With r2SCAN+U, we obtain for CaMo2O4 [Pnma] an average volume per atom of 11.9 Å3/atom.
Calculations on CsSr2NpO5 [Immm, orthorhombic] with r2SCAN yield an abs(m_spin) on Np (SOC) of 1.67 Bohr magnetons.
With r2SCAN, we obtain for Ca4AuIn [C2/c, monoclinic] a mean Ca Bader volume of 19.5 Å^3, a mean Au Bader volume of 48.9 Å^3 and a mean In Bader volume of 70.3 Å^3.
Calculations on Na8Mn4O11 [P1, triclinic] with r2SCAN+U yield a Mn 3d PDOS per atom integrated over occupied states of 4.9, a mean energy of the filled manganese 3d states measured from the valence band edge of -3.70 eV, an O 2p PDOS per atom integrated over occupied states of 5.1 and a mean energy of the filled oxygen 2p states measured from the valence band edge of -2.67 eV.
Calculations on RbSrCdCl5 [C2/c, monoclinic] with HSE06 yield a calculated band-gap energy of 5.51 eV.
With r2SCAN+rVV10, we obtain for InTe2 [C2/m, monoclinic] a mean In Bader volume of 20.9 Å^3 and a mean Te Bader volume of 38.4 Å^3.
With r2SCAN, we obtain for Hf7B6CN2 [Cmmm, orthorhombic] a Drude plasma frequency of 3.33 eV, a √⟨v_F²⟩ of 4.36 ×10⁵ m/s, an electrical resistivity times electron MFP of 21.5 ×10⁻¹⁶ Ω m², a smallest principal plasma frequency of 1.84 eV, a maximum plasma energy ħω_p of 4.01 eV and a ρλ product along the best axis of 15.7 ×10⁻¹⁶ Ω m².
With r2SCAN, we obtain for B2 YbAu a real part of the dielectric constant at a wavelength of 633 nm of -6.6 and an optical dielectric constant (imaginary part, 633 nm) of 5.5.
Calculations on Na2AgCrBr6 [R3, rhombohedral] with r2SCAN+U+rVV10 yield a nearest-neighbour Cr–Br distance of 2.54 Å, a nearest-neighbour Ag–Br distance of 2.78 Å and a nearest-neighbour Na–Br distance of 2.86 Å.
Calculations on Cs2YScSe4 [P-3m1, trigonal] with r2SCAN+rVV10 yield a nearest-neighbour Sc–Se distance of 2.77 Å, a nearest-neighbour Y–Se distance of 2.86 Å and a nearest-neighbour Cs–Se distance of 3.53 Å.
With r2SCAN, we obtain for NiPdCuSn [F-43m, cubic] an unscreened intraband plasma energy of 7.16 eV, a lowest plasmon excitation energy of 13.29 eV, a Q_LSP (−ε′/ε″) at 633 nm of 0.31, a solar absorptance of an opaque sample of 36 %, a fraction of daylight transmitted by a 10-nm-thick film of 39 % and an interband ε2 averaged over 800–2500 nm of 5.9.
Calculations on Nb2MnFe3 [P63/mmc] with r2SCAN yield a net magnetization of 0.30 T and a spin polarization at EF of 5 %.
Calculations on Y2CuS4 [P21/c] with HSE06 yield a calculated band-gap energy of 2.69 eV.
With r2SCAN+rVV10, we obtain for CsZnCrTe3 [P2_1/m, monoclinic] an average spin moment per Cr atom including induced moments of 3 Bohr magnetons.
With r2SCAN, we obtain for CaLa2Zn2 [Cmcm, orthorhombic] a nearest-neighbour La–Zn distance of 3.16 Å and a nearest-neighbour Ca–Zn distance of 3.19 Å.
With r2SCAN, we obtain for HfTi2Rh5 [Pbam, orthorhombic] an E_form of -0.82 eV/atom.